oxygen adlayer on an Ir(ML)/Ir/Rh(111) stack subjected to -3.7% strain by r²SCAN (VASP, free layers: 2, k points: 12, layers: 4) -> adsorption energy ΔE_O at θ = 1/4 ML -1.47 eV
O/Co(0001) (100 L O₂ at 250 K) by r²SCAN (VASP) -> adsorption energy of the last O atoms added -2.35 eV, mean ΔE_ads per adsorbed O atom -2.59 eV